Calculations on the reaction HfCp(NMe2)3 → C11H22HfN3* + H* (by C-H scission; HfCp(NMe2)3 = (cyclopentadienyl)tris(dimethylamido)hafnium) at a full inhibitor layer of hexafluoroacetylacetone (enol) (bound by Hhfac → C5HO2F6* + ½ H2; 2.5 per nm²) on clean Ru(0001) (surface cell area 1.57 nm²) with r2SCAN+rVV10 (remark: not checked against measurements; a product has no bond to the surface, and might desorb; the inhibitors move aside, over an unknown barrier) yield a ΔE_rxn (separated reactants → adsorbed products) of -1.17 eV.
Calculations on a surface O atom (bonded to H and 3 Al; 0.1 Å below the adsorbate-free surface's top heavy atom) beside reacted HF (split into F (on Al) and H (on O)) on bare α-Al2O3(0001) (coverage 0.73 per nm²) with r2SCAN+rVV10 (remark: other products may be lower) yield an interatomic distance between bonded O and H atoms of 0.97 Å, a minimum O–Al bond length of 1.88 Å and a longest O–Al bond of 2.08 Å.
Calculations on the initial uptake of (1-ethyl-1,4-cyclohexadiene)(ethylbenzene)ruthenium after the inhibitor trimethoxy(propyl)silane (100 Pa; a full layer wherever it stays) on uncovered Ru(0001) compared with a SiOCH surrogate, methylated amorphous SiO2 carrying 2.8 Si-bound CH3 and 1.4 OH per nm² (at 10 Pa precursor) with transition-state theory on rev-vdW-DF2//r2SCAN+rVV10 (no better than guessing on published processes) (remark: this method missed its lab check on sticking probabilities; first steps on ideal surfaces, not a film's selectivity; one patch of a glass that a learned potential made; the limits are for a further step that takes 1 s or no time; the slab may have a lower form; this approach missed its lab check on selectivity; uptake on Ru(0001) is rough; uptake on SiOCH may be too low) yield a lower bound on log10 of the ratio of uptake rates, Ru(0001) to SiOCH, at 150 °C of -16.1, a lower bound on log10 of the ratio of uptake rates, Ru(0001) to SiOCH, at 250 °C of -12.5, a lower bound on log10 of the ratio of uptake rates, Ru(0001) to SiOCH, at 350 °C of -10.1, an upper bound for the uptake rate on Ru(0001) relative to that on SiOCH, as log10, at 150 °C of -13.6, an upper bound for the uptake rate on Ru(0001) relative to that on SiOCH, as log10, at 250 °C of -7.8 and an upper bound for the uptake rate on Ru(0001) relative to that on SiOCH, as log10, at 350 °C of -4.7.
With optB88-vdW//rev-vdW-DF2, we obtain for nitrogen adatom on the (110) face of NiAl with both aluminum and nickel in the terminating layer (remark: the same calculation in rev-vdW-DF2 missed its lab check) an E_f (vs. NH3(g), H2(g)) of 0.32 eV.